Computed values

Y5CN4 (I4/mmm) by r2SCAN -> density 5.67 g/cm³, signed distance to the hull of all other phases (positive above) 100 meV/atom, E_coh 6.30 eV/atom, density of states at the Fermi level 0.26 per eV per atom
rhombohedral TcIrMg2O6 (#146) by r2SCAN -> density 6.92 g/cm³, signed distance to the hull of all other phases (positive above) 56 meV/atom, E_coh 5.31 eV/atom, density of states at the Fermi level 0.02 per eV per atom
U8NbMo2Tc (Pmmm) by r2SCAN+rVV10 -> density 17.70 g/cm³, signed distance to the hull of all other phases (positive above) 72 meV/atom, E_coh 6.12 eV/atom, density of states at the Fermi level 1.31 per eV per atom
cubic La3S4 (#220) by r2SCAN -> density 5.39 g/cm³, signed distance to the hull of all other phases (positive above) 25 meV/atom, E_coh 5.84 eV/atom, density of states at the Fermi level 0.94 per eV per atom; vs measured: density 5.44 g/cm³ (x-ray), cohesive energy 971.2 kcal/mol, or 6.016 eV per atom
rhombohedral Ho2CsTe3 (#160) by r2SCAN -> density 6.63 g/cm³, signed distance to the hull of all other phases (positive above) 19 meV/atom, density of states at the Fermi level 0.27 per eV per atom
rhombohedral Au6Pt3Co7Mg3Ag7O26 (#146) by r2SCAN+U -> density 9.32 g/cm³, signed distance to the hull of all other phases (positive above) -3 meV/atom
tetragonal CdBaSbF (#129) by r2SCAN+rVV10 -> density 6.36 g/cm³, E_coh 3.86 eV/atom
cubic Ga4Ni8HfMg3 (#221) by r2SCAN -> density 8.07 g/cm³, signed distance to the hull of all other phases (positive above) 54 meV/atom, E_coh 4.11 eV/atom, density of states at the Fermi level 0.55 per eV per atom
orthorhombic Zn2BeSiAsPSe2 (#25) by r2SCAN -> density 4.48 g/cm³, signed distance to the hull of all other phases (positive above) 46 meV/atom, E_coh 3.41 eV/atom
monoclinic AlCs3O3 (#12) by r2SCAN -> density 4.93 g/cm³, signed distance to the hull of all other phases (positive above) 9 meV/atom, E_coh 4.11 eV/atom
monoclinic ThAl2Ba3O8 (#4) by PBEsol -> density 6.46 g/cm³, signed distance to the hull of all other phases (positive above) 26 meV/atom
orthorhombic VSiP2O8 (#56) by r2SCAN+U -> density 2.73 g/cm³, signed distance to the hull of all other phases (positive above) 110 meV/atom